* gas-phase dissociation SiMeF3⁻ → SiMeF2⁻ + F: ωB97M-V//ωB97X-D3(BJ) (remark: not checked against measurements; the ion is at best metastable) energy of dissociation at 0 K 4.41 eV
* the gas-phase dissociation SiHMeCl2⁺ → SiHMeCl⁺ + Cl: ωB97M-V//ωB97X-D3(BJ) (remark: not checked against measurements) energy of dissociation at 0 K 1.46 eV
* gas-phase dissociation Ge(dmamp)⁺ → Ge + dmamp⁺ (rearranged), dmamp: 1-dimethylamino-2-methyl-2-propoxo: ωB97M-V//ωB97X-D3(BJ) (remark: not checked against measurements; an atom's spin-orbit lowering may be too small) energy of dissociation at 0 K 3.76 eV
* the gas-phase dissociation ZrCpMe3⁺ → ZrMe3 + Cp⁺: ωB97M-V//ωB97X-D3(BJ) (remark: not checked against measurements) energy of dissociation at 0 K 4.61 eV
* gas-phase dissociation MgCl(OiPr)⁺ → Mg(OiPr) + Cl⁺: ωB97M-V//ωB97X-D3(BJ) (remark: not checked against measurements) energy of dissociation at 0 K 8.74 eV
* gas-phase reaction RuFCl⁻ → RuF + Cl⁻: ωB97M-V//ωB97X-D3(BJ) (remark: not checked against measurements) energy of dissociation at 0 K 2.89 eV
* formation of the F⁺ fragment ion from gaseous RuF4⁺ by neutral loss of RuF3: ωB97M-V//ωB97X-D3(BJ) (remark: not checked against measurements; a ground state's spin is unsure) energy of dissociation at 0 K 9.13 eV
* the gas-phase dissociation NiPr⁺ (rearranged) → CH3CHN⁺ (rearranged) + CH3, parent molecule: isopropylnitrene: ωB97M-V//ωB97X-D3(BJ) (remark: not checked against measurements) energy of dissociation at 0 K 0.89 eV
* gas-phase dissociation Mo(NtBu)(OH)2⁻ → Mo(OH)2 + NtBu⁻: ωB97M-V//ωB97X-D3(BJ) (remark: not checked against measurements) energy of dissociation at 0 K 5.39 eV
* ScCl2(SH)⁺ → ScCl2⁺ + SH (gas phase): ωB97M-V//ωB97X-D3(BJ) (remark: not checked against measurements) energy of dissociation at 0 K 1.42 eV
* removal of one neutral fluorine atom from CF2BrI⁺ in vacuum to leave CFBrI⁺: ωB97M-V//ωB97X-D3(BJ) (remark: not checked against measurements) energy of dissociation at 0 K 2.70 eV
* removal of one neutral fluorine atom from FeF(CO)2⁺ in vacuum to leave Fe(CO)2⁺: ωB97M-V//ωB97X-D3(BJ) (remark: not checked against measurements) energy of dissociation at 0 K 3.91 eV
* the gas-phase dissociation BMe2Cl⁺ → BMeCl⁺ + CH3: ωB97M-V//ωB97X-D3(BJ) (remark: not checked against measurements) energy of dissociation at 0 K 0.81 eV
* NbH3 + O⁺ dissociation channel of the isolated, rearranged Nb(O)H3⁺ ion: ωB97M-V//ωB97X-D3(BJ) (remark: not checked against measurements; a structure keeps a stray imaginary mode) energy of dissociation at 0 K 13.24 eV
* gas-phase dissociation GaH2(OH2)⁻ (in loosely held pieces) → GaH(OH2)⁻ (as loosely held pieces) + H: ωB97M-V//ωB97X-D3(BJ) (remark: not checked against measurements) energy of dissociation at 0 K 2.85 eV
* LaCl3(PH3)⁺ → LaCl3⁺ + PH3 (gas phase): ωB97M-V//ωB97X-D3(BJ) (remark: not checked against measurements) energy of dissociation at 0 K 1.46 eV
* gas-phase dissociation Ti(OMe)2⁺ → Ti(OMe) + OCH3⁺ (rearranged): ωB97M-V//ωB97X-D3(BJ) (remark: not checked against measurements; unsure, as CCSD(T) disagrees; a ground state's spin is unsure) energy of dissociation at 0 K 5.70 eV
* the gas-phase dissociation HfF4(OH2)⁻ (in loosely held pieces) → HfF3(OH2)⁻ (as loosely held pieces) + F: ωB97M-V//ωB97X-D3(BJ) (remark: not checked against measurements) energy of dissociation at 0 K 6.20 eV
* gas-phase dissociation MoO2Cl(NEt2)⁻ → MoO2Cl + NEt2⁻: ωB97M-V//ωB97X-D3(BJ) (remark: not checked against measurements) energy of dissociation at 0 K 4.69 eV
* the gas-phase dissociation CuCl(PH3)⁺ → CuCl⁺ + PH3: ωB97M-V//ωB97X-D3(BJ) (remark: not checked against measurements; the double hybrid and the other functionals disagree) energy of dissociation at 0 K 2.43 eV
* the gas-phase dissociation SiF(NH2)3⁺ → Si(NH2)3⁺ + F: ωB97M-V//ωB97X-D3(BJ) (remark: not checked against measurements) energy of dissociation at 0 K 3.27 eV
* gas-phase dissociation Ir(OMe)⁺ → Ir⁺ + OCH3: ωB97M-V//ωB97X-D3(BJ) (remark: not checked against measurements; a ground state's spin is unsure) energy of dissociation at 0 K 3.39 eV
* the gas-phase dissociation AsCl2(OEt)⁺ → AsCl2 + OEt⁺ (rearranged): ωB97M-V//ωB97X-D3(BJ) (remark: not checked against measurements; the ion is at best metastable) energy of dissociation at 0 K -0.46 eV
* gas-phase reaction RuCl2Br2⁻ → RuCl2Br + Br⁻: ωB97M-V//ωB97X-D3(BJ) (remark: not checked against measurements) energy of dissociation at 0 K 2.72 eV